{"formula": "strontium copper oxide SrCu10O6", "sg": "C222", "xc": "Boltzmann equation in r2SCAN+U", "fraction of the lattice thermal conductivity from wave-like tunneling at 300 K in r2SCAN with a Hubbard U correction [%]": 21, "lattice thermal conductivity anisotropy κ_max/κ_min at 300 K (r2SCAN+U, BTE)": 1.87, "smallest principal value of the lattice thermal conductivity tensor at 300 K from the Boltzmann transport equation with r²SCAN+U [W/mK]": 1.00, "r2SCAN+U average phonon linewidth-to-frequency ratio at 300 K [%]": 3.6, "average lattice thermal conductivity at 300 K from the Boltzmann transport equation with r2SCAN+U [W/mK]": 1.52}
{"formula": "strontium copper oxide Sr3Cu2O5", "sg": "Immm", "xc": "Boltzmann equation in r2SCAN+U", "fraction of the lattice thermal conductivity from wave-like tunneling at 300 K in r2SCAN with a Hubbard U correction [%]": 6, "r2SCAN+U average phonon linewidth-to-frequency ratio at 300 K [%]": 2.3}